DFT results

Within DFT (LDA), Heusler ZrCu2Al(110) surface (space group #225) (thickness t = 6.6 Å) is found to have a work function of 4.25 eV.
A C atom occupying a N lattice site (C_N) (site 4 of 4) in scandium aluminum nitride ScAl5N6 (space group #146) (1 in every 12 substituted) was studied in vdW-DF2, where its net spin moment of the cell equals 1 μB and its largest spin moment on one atom equals 0.478 μB.
Within DFT-PBEsol, the (10-10) surface plane of ZrOs2 intermetallic (space group #194) (thickness t = 4.5 Å) is found to have a density of states within about 0.2 eV of the Fermi level of 1.253 states/eV per atom.
The (111) surface of Mg2Pb (space group Fm-3m) (4.0 Å film) was studied in DFT-PBE (remark: doubtful), where its density of states within about 0.2 eV of the Fermi level equals 0.194 states/eV per atom.